Computed values

orthorhombic V3CrW2 in Amm2
functional: r²SCAN
mean interatomic distance between chromium and its 8 nearest neighbouring atoms: 2.596 Å